Computed values

Compound, Symmetry, Case, Functional, Remark, DOS within ~0.2 eV of E_F [states/eV per atom]
W₃GeSi₅, "Cm, No. 8", "(010) surface plane, slab thickness = 4.6 Å", GGA-PBEsol, -, 0.473
ordered K₀.₅Na₀.₅Au, "P4/mmm, No. 123", "(110) surface plane, slab thickness = 8.0 Å", GGA-PBE, -, 0.140
TaNbRu2, P4/mmm, "(110) surface, 10.7 Å film", rVV10, doubtful, 0.969
Hf₃CN₂, "Immm, No. 71", "(010) surface plane, slab thickness = 6.9 Å", revPBE, -, 0.256
RuWO₄, "Cmmm, No. 65", "(100) surface plane, slab thickness = 10.1 Å", RPBE, -, 0.614
Ga₂NiLa, "Cmmm, No. 65", "(100) surface plane, slab thickness = 6.4 Å", r²SCAN, -, 0.809
CsCl-type RuSi, Pm-3m, -, GGA-PBEsol, doubtful, 0.129
L12 Ni₃Cu, -, "(111) surface plane, slab thickness = 6.0 Å", GGA-PBE, doubtful, 1.290